First-principles data

ordered Zr0.5Ti0.5Br4 in P2, #3 by B3LYP+SOC → calculated VBM–CBM gap 3.31 eV
L12 TaAl3 by PBEsol → bulk resistivity at room temperature 19.3 μΩ cm [experiment: TaAl3 (I4/mmm): resistivity = 141.9 μΩ cm]